[EV93] La2CoAlO6 (R-3), (11-20) surface, 10.7 Å film: VBM depth below vacuum = 4.54 eV
[hybrid DFT (HSE06)] CrB-type yttrium monosilicide (Cmcm), Hf replacing Y, 1 in 16: density of electronic states g(E) within roughly 0.4 eV on either side of the Fermi level = 0.400 states/eV per atom
[r2SCAN+D3(BJ)] SnAu3Pd4 (I4/mmm), (1 0 0) surface, 10.4 Å film: calculated band gap Eg = 0.00 eV
[DFT (r2SCAN)] GaTlF6 (R-3), Ge replacing Tl, 1 in 4: lattice constant a = 5.096 Å, c = 14.11 Å, average distance from the dopant site to its 6 nearest neighbors = 1.820 Å, atomic volume change ΔΩ/Ω0 = -0.766 %
[hybrid DFT (HSE06)] RuO2 (P42/mnm), (110) surface, 6.3 Å film: WF = 6.20 eV; vs experiment: RuO2 (P42/mnm): work function 5.1 eV
[SevenNet-l3i5 (machine-learned potential)] RbCs3Br4F4 (Amm2): polycrystalline transverse sound velocity = 1.226 km/s, Debye temperature (elastic) = 128.8 K
[DFT (r2SCAN)] MgCd5Te6 (P-4m2), Sb substituting for Te (site 1 of 3), 1 in 12: calculated maximum bandgap in the neighbourhood of the Fermi energy = 1.164 eV, calculated gap between the highest occupied and lowest unoccupied levels = 0.000 eV
[GAM] Sn2InY2 (P4/mbm), neutral In vacancy, 30-atom cell: density of electronic states g(E) within roughly 0.4 eV on either side of the Fermi level = 0.502 states/eV per atom
[HSE06+D3(BJ)] VTi3Te8 (R-3m): calculated band gap Eg = 0.00 eV
[DFT (PBEsol)] CeOBiS2 (P4/nmm): cell volume per atom = 21.0 Å3/atom
[DFT (r2SCAN)] Rb2NbF6 (P-3m1), O substituting for F, 1 in 18 (remark: doubtful: the cells may differ in a second way, such as a distortion that only some of them made, so their differences needn't come from the stated change): substitution energy E_sub = -1.00 eV
[DFT (PBEsol)] Al4PtRu3 (R-3m), neutral Al on the Ru site (14-fold site), 32-atom cell, from the pure elements: E_form = 0.69 eV
[DFT (r2SCAN)] Li2K2SSe (P4mm), As replacing S, 1 in 4: substitution energy E_sub = 3.12 eV
[HSE06+D3(BJ)] orthorhombic silicon diselenide, Be replacing Si, 1 in 12 (remark: doubtful: it includes the strain energy of another functional's geometry): substitution energy E_sub = 2.39 eV
[DFT (r2SCAN)] PtNi4CuAl4 (Amm2): lattice constant a = 3.338 Å, length of lattice vector b = 3.818 Å, c = 19.05 Å, density = 8.224 g/cm^3, mean NN distance = 2.481 Å, minimum interatomic distance = 2.418 Å
[DFT (r2SCAN)] PdTiP (Pnma), (0 0 1) surface, 3.6 Å film: calculated band gap Eg = 0.00 eV
[DFT (r2SCAN)] AuAgFr2Cl6 (I4/mmm), (1 0 0) surface, 3.6 Å film: VBM depth below vacuum = 6.49 eV
[DFT-LDA] Li4OBrCl (Cmcm): energy relative to the composition-weighted average of Li4OBr2 and Li4OCl2 in their I4/mmm forms = 5.783 meV atom⁻¹
[DFT (PBEsol)] Ag5Pt3 (P4/mmm): density of electronic states g(E) within roughly 0.4 eV on either side of the Fermi level = 0.730 states/eV per atom
[DFT (r2SCAN)] Co3W2 (Fdd2): density = 14.68 g/cm^3, mean NN distance = 2.369 Å, lattice constant a = 8.168 Å, length of lattice vector b = 11.76 Å, c = 5.129 Å, mean W–neighbor distance (8 nearest neighbors) = 2.553 Å
[DFT (PBEsol)] Ag4TeSe5 (I4/m): softest optical mode frequency at q = 0 (negative if unstable) = 53.59 cm-1
[BEEF-vdW] BiYO2I2 (P4mm), ultrathin sheet, 1 layer (remark: doubtful): VBM depth below vacuum = 6.50 eV
[PBEsol+DMFT] Mn3C2 (R-3c): highest long-lived on-site d-electron moment in the paramagnetic (PM) phase = 1.336 μ_B, largest instantaneous d-electron local moment = 2.317 μ_B, effective mass enhancement = 2.863
[HSEsol] RbCsHOCl (Cm), neutral Cl vacancy, 30-atom cell: calculated maximum bandgap in the neighbourhood of the Fermi energy = 3.256 eV, calculated gap between the highest occupied and lowest unoccupied levels = 0.438 eV, total spin moment per cell = 0.999 μ_B, maximum local spin moment = 0.012 μ_B
[hybrid DFT (HSE06)] AgCa2 (I4/mmm), Mg replacing Ag, 1 in 9: density of electronic states g(E) within roughly 0.4 eV on either side of the Fermi level = 0.708 states/eV per atom
[HISS] OsK2O2Cl4 (I4/mmm), (1 0 1) surface, 21.7 Å film: VBM depth below vacuum = 7.90 eV
[hybrid DFT (HSE06)] Ba3NiO4 (R-3c), Cr substituting for Ni, 1 in 4: substitution energy E_sub = -0.53 eV
[HSEsol] BaLi2SiTe4 (I-42m), (1 0 0) surface, 7.5 Å film: calculated band gap Eg = 2.44 eV
[DFT (r2SCAN)] AlAgSiSe4 (I-4), Hg replacing Ag, 1 in 5: calculated maximum bandgap in the neighbourhood of the Fermi energy = 1.414 eV, calculated gap between the highest occupied and lowest unoccupied levels = 0.000 eV
[DFT (PBEsol)] scrutinyite (lead dioxide), Sc replacing Pb, 1 in 8: substitution energy E_sub = -5.05 eV
[MACE-MPA-0 (machine-learned potential)] Zr2Ti2VN5 (R-3m), Sn substituting for Zr, 1 in 8: substitution energy E_sub = 5.75 eV
[DFT (r2SCAN)] Hf3C2N (P-3m1), (10-10) surface, 11.2 Å film: mean NN distance = 2.177 Å, film thickness measured between the outermost atomic centers = 9.945 Å, minimum interatomic distance = 2.048 Å